When BiCu2LaO2Se2 [P4mm] (+1.5% isotropic strain within the (100) plane) is calculated with PBEsol, the volume per atom is 17 Å^3/atom.